Calculated properties

| Compound | Space group | System | Theory | Remark | Surface energy γ [J/m2] |
|---|---|---|---|---|---|
| La2NiOsO6 | #148 | (10-11)-oriented surface | r²SCAN | - | 1.30 |
| K2Mg2O3 | #14 | (10-2)-oriented surface | r²SCAN | - | 0.72 |
| Cs2SiSe2S | #12 | (010)-oriented surface | r2SCAN+rVV10 | - | 0.24 |
| Y4NiS3 | R-3m | (01-15) surface | r²SCAN | - | 0.92 |
| LiY2AlO | #123 | (001)-oriented surface | r²SCAN | - | 1.28 |
| V2B | #140 | (321)-oriented surface | r²SCAN | - | 3.67 |
| PbSc2Te4 | #141 | (211)-oriented surface | r2SCAN+rVV10 | perhaps lowered by a distortion | 0.48 |
| SmMnSi2 | #63 | (170)-oriented surface | r²SCAN | - | 1.35 |
| PdTiF6 | #148 | (0001)-oriented surface | r²SCAN | - | 0.50 |
| Sr3CaSi8 | #155 | (01-12)-oriented surface | r²SCAN | - | 0.83 |
| tungsten hemiboride | #140 | (001)-oriented surface | r²SCAN | - | 3.18 |
| La4N3F | Cmmm | (130) surface | r²SCAN | - | 0.91 |
| As2OS2 | P-1 | (01-2) surface | r2SCAN+rVV10 | - | 0.25 |
| CdI2-type germanium ditelluride | - | (11-22)-oriented surface | r2SCAN+rVV10 | - | 0.20 |
| barium fluorotitanate | #166 | (11-20)-oriented surface | r2SCAN+U+rVV10 | - | 0.38 |
| wurtzite-stannite Cu2HgGeS4 | - | (230)-oriented surface | r²SCAN | - | 0.35 |
| D03 Ta3W | #225 | (111)-oriented surface | r²SCAN | - | 3.16 |
| BaSrPb2O6 | Fm-3m | (211) surface | r²SCAN | perhaps lowered by a distortion | 0.88 |
| TaVB3 | #63 | (131)-oriented surface | r²SCAN | - | 2.52 |
| SrGa3Ge | #107 | (101)-oriented surface | r²SCAN | - | 0.71 |
| CuAl2-type iron digermanide | - | (312)-oriented surface | r²SCAN | - | 1.23 |
| Sm3Ga2Sn3 | #63 | (111)-oriented surface | r²SCAN | - | 0.90 |
| ScFe3Si2 | #59 | (001)-oriented surface | r²SCAN | - | 2.05 |
| Ca4Ni2RuC5 | C2 | (201) surface, no spin | r²SCAN | - | 1.13 |
| CuIn5Te8 | C2 | (121) surface | r2SCAN+rVV10 | - | 0.52 |
| Ta5W4 | I4/mmm | (110) surface | r²SCAN | - | 2.98 |
| CuCd2GaTe4 | #121 | (001)-oriented surface | r²SCAN | - | 0.43 |
| ScHf5 | P-62m | (11-21) surface | r²SCAN | - | 1.89 |
| Zr4AlGe7 | #119 | (116)-oriented surface | r²SCAN | - | 1.41 |
| Tm4NiIn | #216 | (331)-oriented surface, without spin polarization | r²SCAN | - | 1.26 |
| Rb5AsS4Br2 | #38 | (120)-oriented surface | r2SCAN+rVV10 | - | 0.27 |
| Ba3Ag3Cd8 | #71 | (031)-oriented surface | r²SCAN | perhaps lowered by a distortion | 0.61 |